Calculated properties

Task: estimate the DFT (r2SCAN) result for EuCrO4 (I41/amd).
Answer: log moment slope with log volume -0.01 and hydrostatic bulk modulus 89.4 GPa

Task: estimate the r²SCAN+rVV10 result for PdSn4Se3 (Pm).
Answer: interband ε2 (3 eV) 23 and interband ε2 (5 eV) 6.5